First-principles data

r²SCAN run on Al₂Co₃Hf [P-3m1, No. 164] finished: elastic constant C11 = 310 GPa, elastic constant C12 = 90.6 GPa, elastic constant C13 = 90.2 GPa, elastic constant C33 = 319 GPa, elastic constant C44 = 97.9 GPa, elastic constant C14 = 14.1 GPa
r2SCAN+U+rVV10 run on Co(OH)2 [C2/m] finished: elastic constant C11 = 157 GPa, elastic constant C12 = 71.4 GPa, elastic constant C13 = 29.6 GPa, elastic constant C22 = 160 GPa, elastic constant C23 = 30.8 GPa, elastic constant C33 = 80.0 GPa